| crystal | space group | theory | shear sound speed (polycrystalline) [km s⁻¹] | θ_D^el [K] |
|---|---|---|---|---|
| orthorhombic Cu2 V1 | Immm | r2SCAN | 2.500 | 367.0 |